Computed values

gaseous GeH3(SH)⁺, doublet, cation of: (sulfanyl)germane | ωB97X-D3(BJ) | Ge-H distance (center to ligand): 1.521 Å | Ge-S distance: 2.362 Å | smallest H-Ge-H angle: 116 degrees | largest H-Ge-H angle: 118 degrees | H-Ge-S angle: 100 degrees
ZrB2 (P6/mmm), H_i diffusion | RPBE on rescaled r²SCAN geometries (remark: not checked against measurements) | migration barrier for diffusion in three dimensions (without zero-point energy): 1.07 eV | migration barrier for diffusion in three dimensions (with zero-point energy from r2SCAN): 1.02 eV
SiI3N(CH3)2* → N(CH3)2* + SiI3* on the Si-terminated C49-TiSi2(021) surface (a < c < b) | harmonic transition-state theory on rev-vdW-DF2 (remark: this method missed its lab check on barriers; the surface itself rearranges; an adsorbate has partly split; only an estimate, as no saddle converged) | log10 of the backward rate constant in s⁻¹ (300 °C, per site at unit coverages): -8.2
a-InGaZnO4 (low density, 5.24 g/cc), O atom (bonded to 3 In and 1 Zn at 2.10 to 2.33 Å), undefected host, quenched structure no. 3 | HSE06 on r²SCAN geometries (remark: such values missed their lab check; a learned potential made the glass) | quadrupole coupling C_Q of ¹⁷O: 4.24 MHz
O-atom loss on electron ionization of gaseous VOBr3 (products: VBr3⁺ + O + 2 e⁻) | PBE0-D3(BJ)//ωB97X-D3(BJ) (remark: not checked against measurements) | thermochemical threshold energy at 0 K: 14.19 eV
V_O defect in the interface region of a-HfO2 on a-In2O3, 6.5 Å into the amorphous In2O3 from interface 1, total charge +1, reaction: H in the O vacancy → the vacancy + H on a nearby anion | r²SCAN (remark: one path at one site in one model; only H's modes are counted; not checked against measurements) | zero-point correction to the forward barrier (with hydrogen): -0.041 eV | zero-point correction to the forward barrier (with deuterium): -0.029 eV | zero-point correction to the reverse barrier (with hydrogen): -0.185 eV | zero-point correction to the reverse barrier (with deuterium): -0.131 eV | zero-point correction to the reaction energy (with hydrogen): 0.144 eV | zero-point correction to the reaction energy (with deuterium): 0.102 eV
(101)[010] STGB in rutile TiO2 | HSE (remark: not checked against measurements; may depend on the cell's size; a lower structure may exist) | grain boundary energy: 0.058 J/m²
CH3 adsorbed on Al-terminated theta-CuAl2(001) | rev-vdW-DF2 | zero-point energy change on adsorption: 0.13 eV | net Bader charge on the adsorbate: -0.72 e | work function change on adsorption (one adsorbate per 1.46 nm²): 0.09 eV | highest harmonic wavenumber of the adsorbate: 3010 cm-1
fluorinated α-Al2O3(0001) with 10.2×10¹⁴ F/cm², reaction Al(PMe3)* + PMe3(g) → Al(PMe3)2* at a top Al atom (originally bonded to 3 F and 3 O), after surface restructuring, in a cell of 1.37 nm² | RPBE//r²SCAN+rVV10 (remark: not checked against measurements; a state may be metastable; the starting site has a lower form; the surface has many rebuilt forms, and lower ones may exist) | reaction energy of the ligand's uptake: 0.75 eV
amorphous SiO2 with 4.1 OH per nm², band of the symmetric C-H stretch of CH3 bonded to C (2 modes per cell) at the reacting site after the step O-H* + Hf(NEtMe)4 → O-Hf(NEtMe)3* + HNEtMe, 1.5 nm² cell | rev-vdW-DF2 (remark: such values missed their lab check in r2SCAN+rVV10; one small patch, and a learned potential made the glass; the product may have lower forms) | harmonic wavenumber (intensity-weighted mean): 2945 cm-1
periclase (MgO), F–H complex (F_O–H_i), charge 0, atom: F with 3 Mg at 1.89 Å, part of the defect | r²SCAN ΔSCF (remark: such values missed their lab check, which had only other elements) | core-level F 1s binding-energy shift (relative to F on O's site at charge +1): -2.02 eV | initial-state part of the F 1s shift (relative to F on O's site at charge +1): -2.36 eV | final-state (screening) part of the F 1s shift (relative to F on O's site at charge +1): 0.34 eV
Al (Fm-3m), [11-2]-oriented open step edge on the (111) face, no reconstruction, monolayer-high, from the (243) vicinal surface with 8.5 Å wide terraces | LDA on rescaled PBEsol geometries (remark: such dipoles came out smaller than the few measured ones) | step dipole moment per period (positive if it lowers the work function): -0.091 D